Calculated properties

When the titanium platinum silicide TiPtSi2 (Pmn2_1) is calculated with GGA-PBE (remark: doubtful: it includes the strain energy of another functional's geometry), the enthalpy of formation is -0.58 eV atom⁻¹.

When theta-Al2O3 is calculated with GGA-PBEsol (remark: doubtful: it includes the strain energy of another functional's geometry), the enthalpy of formation is -3.05 eV atom⁻¹. Measurements on Al2O3 (phase not stated) find a formation enthalpy of -1670 kJ/mol (298 K).

When WTeCrMoO12 (P4) is calculated with r²SCAN (remark: doubtful: it includes the strain energy of another functional's geometry), the enthalpy of formation is -1.62 eV atom⁻¹.

When the iron nickel boride Fe3NiB2 (Fmm2) is calculated with GGA-PBEsol, the enthalpy of formation is -0.34 eV atom⁻¹.

We ran PBE+D3(BJ) on Sn2HfSSe5 (Cm) and found that its enthalpy of formation is -0.68 eV atom⁻¹.

When a nanosheet of BN (Fmm2) (layer count 1) is calculated with r²SCAN (remark: doubtful: it includes the strain energy of another functional's geometry), the enthalpy of formation is -1.40 eV atom⁻¹.

When SnZr2GeO8 (Immm) is calculated with SCAN (remark: doubtful: it includes the strain energy of another functional's geometry), the enthalpy of formation is -2.77 eV atom⁻¹.

We ran r²SCAN on the hafnium cobalt nickel silicide HfCoNiSi2 (C2/m) and found that its enthalpy of formation is -0.72 eV atom⁻¹.

We ran r2SCAN+D3(BJ) on a nanosheet of Ge2CO2 (I-4m2) (layer count 1) and found that its enthalpy of formation is -0.75 eV atom⁻¹.

We ran revPBE on the Rh-Cu-Pd compound Rh3Cu2Pd (P-62m) (remark: doubtful: it includes the strain energy of another functional's geometry) and found that its enthalpy of formation is 0.10 eV atom⁻¹.

When HfZrBrCl5 (Cm) is calculated with rVV10 (remark: doubtful: it includes the strain energy of another functional's geometry), the enthalpy of formation is -1.86 eV atom⁻¹.

When the yttrium scandium nitride YSc6N7 (C2/m) is calculated with r²SCAN, the enthalpy of formation is -2.16 eV atom⁻¹.